Q: What does HSE give for a (10-10) slab of rhombohedral BiInCs2I6 (R-3) (5.1 Å thick)?
A: The average nearest-neighbor distance is 3.132 Å, the film thickness (nucleus to nucleus) is 4.505 Å and the min. internuclear distance is 2.871 Å.